DFT results

formula & case & theory & remark & activation barrier from the adsorbed state [eV] \\
\hline
clean TiN(100) & reaction Ru(tmm)(CO)3 → Ru(tmm)(CO)2* + CO* (Ru(tmm)(CO)3 = tricarbonyl(trimethylenemethane)ruthenium) at a full inhibitor layer of butanoic acid (bound by nPrCOOH → C4H7O2* + ½ H2; 5.6 per nm²), less one molecule per cell,, 1.78 nm² surface unit cell & r2SCAN+rVV10 & not checked against measurements; a higher saddle may lie on the way; from a constrained structure, not a true saddle; its electronic state is in doubt & 2.44 \\
amorphous HfO2 with 6.7 OH per nm² & reaction Hf(NEtMe)4 → Hf(NEtMe)3* + NEtMe* (Hf(NEtMe)4 = tetrakis(ethylmethylamido)hafnium), 1.19 nm² cell & HSE06-D3(BJ)//r2SCAN+rVV10 & r2SCAN+rVV10 missed its lab check on barriers; crowded by its periodic images; includes a rearrangement of the surface; one patch of a glass that a learned potential made & 1.30 \\